Simulation summary

[PBEsol] Pt2GeSi (Pmc21), (010) surface, 6.0 Å film: mean distance to the closest neighbouring atom = 2.374 Å, slab thickness between the outermost nuclei = 4.437 Å, minimum interatomic distance = 2.323 Å
[r2SCAN] NbP2 (niobium diphosphide) (C2/m, monoclinic), (100) surface plane, 7.7 Å thick film: mean distance to the closest neighbouring atom = 2.380 Å, slab thickness between the outermost nuclei = 6.135 Å, minimum interatomic distance = 2.151 Å
[PBE] Ni3Te2 (010) surface (P21/m, monoclinic), 11.5 Å thick film: mean distance to the closest neighbouring atom = 2.478 Å, slab thickness between the outermost nuclei = 9.995 Å, minimum interatomic distance = 2.406 Å
[PBEsol] MgO (magnesium oxide), (110)-oriented film, approximately 12 Å thick, with Cu on the outermost Mg sites: mean distance to the closest neighbouring atom = 2.051 Å, out-of-plane distance between the outermost atoms = 10.27 Å, distance from a substituent to the closest unsubstituted atom of the slab = 2.031 Å
[PBEsol] InGaAl2S6 (010) surface (Cm, monoclinic), 5.5 Å thick film: mean distance to the closest neighbouring atom = 2.252 Å, slab thickness between the outermost nuclei = 6.558 Å, minimum interatomic distance = 2.178 Å
[PBEsol] AlBN2 (010) surface (Cm, monoclinic), 5.3 Å thick film: mean distance to the closest neighbouring atom = 1.528 Å, slab thickness between the outermost nuclei = 5.758 Å, minimum interatomic distance = 1.344 Å
[PBE] α-MoSi2 (I4/mmm), (001) surface, 7.9 Å film: mean distance to the closest neighbouring atom = 2.537 Å, slab thickness between the outermost nuclei = 6.309 Å, minimum interatomic distance = 2.522 Å
[PBE] TeO3 (tellurium trioxide) (Pnma, orthorhombic), (100) surface plane, 10.6 Å thick film: mean distance to the closest neighbouring atom = 1.899 Å, slab thickness between the outermost nuclei = 11.18 Å, minimum interatomic distance = 1.780 Å
[PBE+D3(BJ)] GaAlO3 (R3m, rhombohedral), freestanding sheet, thickness of 2 layers: mean distance to the closest neighbouring atom = 1.835 Å, out-of-plane distance between the outermost atoms = 11.40 Å, average interlayer spacing = 6.958 Å
[PBE] BaAl2P2 (P63/mmc), (11-20) surface, 4.0 Å film: mean distance to the closest neighbouring atom = 2.478 Å, slab thickness between the outermost nuclei = 2.758 Å, minimum interatomic distance = 2.313 Å
[PBE] TaIrSi2 (100) surface (Pmn21, orthorhombic), 8.3 Å thick film: mean distance to the closest neighbouring atom = 2.460 Å, slab thickness between the outermost nuclei = 6.570 Å, minimum interatomic distance = 2.321 Å
[PBEsol] Al3NP2 (11-20) surface (P3m1, trigonal), 3.6 Å thick film: mean distance to the closest neighbouring atom = 2.071 Å, slab thickness between the outermost nuclei = 2.592 Å, minimum interatomic distance = 1.804 Å
[PBEsol] TiVMnCo (110) surface (P4mm, tetragonal), 8.2 Å thick film: mean distance to the closest neighbouring atom = 2.373 Å, slab thickness between the outermost nuclei = 6.409 Å, minimum interatomic distance = 2.252 Å
[PBE] RuAl (ruthenium aluminide), (110)-oriented film, approximately 11 Å thick, with Ta on the outermost Al sites: mean distance to the closest neighbouring atom = 2.595 Å, out-of-plane distance between the outermost atoms = 8.673 Å, distance from a substituent to the closest unsubstituted atom of the slab = 2.602 Å
[PBEsol] Mg2CdZn3O6 (10-10) surface (P31m, trigonal), 9.9 Å thick film: mean distance to the closest neighbouring atom = 1.942 Å, slab thickness between the outermost nuclei = 8.667 Å, minimum interatomic distance = 1.866 Å
[r2SCAN] SnPb2SeTe2 (P-3m1), (11-20) surface, 8.9 Å film: mean distance to the closest neighbouring atom = 2.917 Å, slab thickness between the outermost nuclei = 6.969 Å, minimum interatomic distance = 2.871 Å
[PBE] InAl2P3 (11-20) surface (P3m1, trigonal), 4.0 Å thick film: mean distance to the closest neighbouring atom = 2.346 Å, slab thickness between the outermost nuclei = 2.707 Å, minimum interatomic distance = 2.305 Å
[PBEsol] NaBiSe2 (11-20) surface (R3m, rhombohedral), 4.9 Å thick film: mean distance to the closest neighbouring atom = 2.671 Å, slab thickness between the outermost nuclei = 3.254 Å, minimum interatomic distance = 2.560 Å
[PBEsol] Nb2V2CN3 (Imm2), (100) surface, 4.3 Å film: mean distance to the closest neighbouring atom = 1.996 Å, slab thickness between the outermost nuclei = 2.811 Å, minimum interatomic distance = 1.906 Å
[PBE] HfTiO4 (hafnium titanate) (P2/c, monoclinic), (001) surface plane, 7.7 Å thick film: mean distance to the closest neighbouring atom = 1.949 Å, slab thickness between the outermost nuclei = 6.086 Å, minimum interatomic distance = 1.844 Å
[PBE+D3(BJ)] MnCo2O6 (C2/m, monoclinic), freestanding sheet, 1 layer thick: mean distance to the closest neighbouring atom = 1.884 Å, out-of-plane distance between the outermost atoms = 1.944 Å, cell length a = 2.842 Å, cell parameter along the b axis = 14.68 Å
[PBE+D3(BJ)] PtSeTe (P3m1, trigonal), freestanding sheet, thickness of 4 layers: mean distance to the closest neighbouring atom = 2.606 Å, out-of-plane distance between the outermost atoms = 17.57 Å, average interlayer spacing = 4.962 Å
[PBEsol] Li3LaBi2, (10-10)-oriented film, approximately 12 Å thick, with Cu on the outermost Li sites: mean distance to the closest neighbouring atom = 2.748 Å, out-of-plane distance between the outermost atoms = 10.96 Å, distance from a substituent to the closest unsubstituted atom of the slab = 2.501 Å
[r2SCAN] Al3In2GaSe6, sheet: mean distance to the closest neighbouring atom = 2.466 Å, out-of-plane distance between the outermost atoms = 5.209 Å, cell length a = 3.833 Å, cell parameter along the b axis = 20.00 Å, mean In–neighbor distance (4 nearest neighbors) = 2.672 Å, mean Al–neighbor distance (4 nearest neighbors) = 2.477 Å
[PBE+D3(BJ)] PtPdS4 (P2/m), sheet, 2 layers: mean distance to the closest neighbouring atom = 2.387 Å, out-of-plane distance between the outermost atoms = 7.186 Å, average interlayer spacing = 4.698 Å
[PBEsol] WAs2 (tungsten diarsenide) (C2/m, monoclinic), (100) surface plane, 4.0 Å thick film: mean distance to the closest neighbouring atom = 2.530 Å, slab thickness between the outermost nuclei = 2.217 Å, minimum interatomic distance = 2.526 Å
[LDA] rock-salt GeTe (Fm-3m), (100) surface, 18.0 Å film (remark: doubtful: the cells may differ in a second way, such as a distortion that only some of them made, so their differences needn't come from the stated change): mean distance to the closest neighbouring atom = 2.771 Å, slab thickness between the outermost nuclei = 14.67 Å, minimum interatomic distance = 2.732 Å
[PBE] rock-salt hafnium carbide (001) surface (Fm-3m, cubic), 14.0 Å thick film: mean distance to the closest neighbouring atom = 2.277 Å, slab thickness between the outermost nuclei = 11.63 Å, minimum interatomic distance = 2.219 Å
[r2SCAN] AlN (aluminum nitride), (001)-oriented film, approximately 8 Å thick, with Ga on the outermost Al sites: mean distance to the closest neighbouring atom = 2.017 Å, out-of-plane distance between the outermost atoms = 6.260 Å, distance from a substituent to the closest unsubstituted atom of the slab = 2.017 Å
[PBE] Ga4AlP5, (100)-oriented film, ~9 Å thick ({310} of the parent cubic lattice), outermost Ga replaced by In: mean distance to the closest neighbouring atom = 2.405 Å, out-of-plane distance between the outermost atoms = 9.405 Å, distance from a substituent to the closest unsubstituted atom of the slab = 2.953 Å
[PBE] Ca2N (dicalcium nitride) (R-3m, rhombohedral), (11-20) surface plane, 5.4 Å thick film: mean distance to the closest neighbouring atom = 2.250 Å, slab thickness between the outermost nuclei = 3.524 Å, minimum interatomic distance = 2.194 Å
[PBEsol] PbSn3O8 (Cmmm), (100) surface, 10.2 Å film: mean distance to the closest neighbouring atom = 2.045 Å, slab thickness between the outermost nuclei = 9.530 Å, minimum interatomic distance = 2.000 Å